Computed values

## SnLa2BaO6 [P21/c], (0 0 1) facet, film 8.7 angstroms in thickness
hybrid DFT (HSE06) results
VBM depth below vacuum: 4.7 eV

## Al3Ga2InP6 [C2], (1 0 0) facet, film 17.6 angstroms in thickness
DFT (LDA) results
VBM depth below vacuum: 5.7 eV

## Hf3Zr2S9Te, sheet
hybrid DFT (HSE06) results
VBM depth below vacuum: 5.7 eV

## AlGa3InP5 [Cm], (0 1 0) facet, film 3.9 angstroms in thickness
HSE12 results
VBM depth below vacuum: 6.3 eV

## Al5P4Sb [I-4], (1 0 0) facet, film 8.8 angstroms in thickness
SCAN+rVV10 results
VBM depth below vacuum: 4.9 eV

## GaAuAg2F6 [C2/m], (0 1 0) facet, film 8.5 angstroms in thickness
WC results
VBM depth below vacuum: 6.5 eV

## RbSrSb [P4/nmm], (100) surface, 14.0 Å film
DFT (PBEsol) results
VBM depth below vacuum: 3.3 eV

## ZrLa2CaO6 [R-3], (10-10) facet, film 5.2 angstroms in thickness
hybrid DFT (HSE06) results
VBM depth below vacuum: 5.6 eV

## ZrLu2O5 [Cmcm], (1 1 0) facet, film 7.6 angstroms in thickness
rev-vdW-DF2 results
VBM depth below vacuum: 5.8 eV

## CdCa2O3, (001)-oriented slab, thickness ≈ 10 Å, indexed as {110} in the underlying cubic cell
DFT (r2SCAN) results
VBM depth below vacuum: 3.5 eV

## AsSeCl [C2/m], 2D sheet, 3 ML
DFT (LDA) results
VBM depth below vacuum: 6.1 eV

## Sr2Sc2O5 [C2/m], (010) surface, 6.2 Å film
BLYP results
VBM depth below vacuum: 3.6 eV